First-principles data

At the DFT (PBEsol) level, V3Mn2Co (space group P4/mmm, No. 123) (remark: without LO-TO splitting) shows a highest optical phonon frequency at Γ of 335 1/cm. According to SevenNet-0 (machine-learned potential), In2GaTe2Se (space group I4mm, No. 107) (remark: without LO-TO splitting) has a highest optical phonon frequency at Γ of 127 1/cm. At the DFT (r2SCAN) level, YNiZn3 (space group P21/m, No. 11) (remark: without LO-TO splitting) shows a highest optical phonon frequency at Γ of 254 1/cm. According to DFT (PBEsol), hafnium germanate (HfGeO4) (space group P4/nbm, No. 125) (remark: without LO-TO splitting) has a highest optical phonon frequency at Γ of 790 1/cm. At the PET-MAD-S 1.6 (machine-learned potential) level, BaGa2Ge2 (space group Cmcm, No. 63) (remark: without LO-TO splitting) shows a highest optical phonon frequency at Γ of 242 1/cm. At the PET-OMat-S (machine-learned potential) level, Rh2Au3Zn4 (space group P-3m1, No. 164) (remark: without LO-TO splitting) shows a highest optical phonon frequency at Γ of 190 1/cm. According to DFT (PBEsol), Ru2NiAl2 (space group I4mm, No. 107) (remark: without LO-TO splitting) has a highest optical phonon frequency at Γ of 332 1/cm. According to DFT-LDA, Nb3Se2 (space group I4/mmm, No. 139) (remark: without LO-TO splitting) has a highest optical phonon frequency at Γ of 287 1/cm. At the DFT (PBEsol) level, Sc4SiTe3 (space group I4/mmm, No. 139) (remark: without LO-TO splitting) shows a highest optical phonon frequency at Γ of 352 1/cm. According to EAM (force field), Ti4Mo (space group P21/m, No. 11) (remark: doubtful: it relaxed to a cell whose proportions differ from the given one's by over 8%; without LO-TO splitting) has a highest optical phonon frequency at Γ of 303 1/cm. At the DFT (PBEsol) level, PdAg4Zn5 (space group P4/mmm) (remark: without LO-TO splitting) shows a highest optical phonon frequency at Γ of 180 1/cm. At the SevenNet-0 (machine-learned potential) level, TaFeGe (space group P-62m) (remark: without LO-TO splitting) shows a highest optical phonon frequency at Γ of 264 1/cm.